Q: What does r²SCAN give for KLaFe2Co2As4 [P-4m2]?
A: The magnetic moment per atom is 0.00 μB/atom.

Q: What does r2SCAN+rVV10 give for Sc4AsS3 [I4/mmm]?
A: The elongation of the Wulff shape is 1, the flatness of the minimum-surface-energy crystal shape is 1.01, the area-averaged γ of the equilibrium crystal shape (ECS) is 0.81 J/m², the formation energy at a particle size of 5 nm is -1.889 eV atom⁻¹ and the sphericity of the Wulff shape is 0.81.

Q: What does GGA-PBEsol give for a (11-22)-oriented surface of Mg2Cu3Be [P63/mmc]?
A: The electron work function is 4.11 eV.

Task: estimate the r²SCAN result for a He interstitial (He_i) in NaNbN2 [R3].
Answer: E_bind (single He interstitial) -0.05 eV, relaxation volume of one He interstitial 0.8 Å^3 and change in the cell's net magnetic moment due to a single helium interstitial 0.00 μ_B